{"formula": "Au2InSb", "sg": "R-3m", "xc": "GGA-PBEsol", "density of states N(E) averaged over approximately EF ± 0.2 eV [states/eV per atom]": 0.436, "⟨vF⟩ [10⁵ m/s]": 11.07}
{"formula": "AuV6", "case": "film with its surfaces parallel to the (10-10) planes, film thickness ~10 Å, {541}-oriented with respect to the parent cubic axes, Mn in place of the outermost V", "xc": "HSE", "calculated band gap [eV]": 0.0}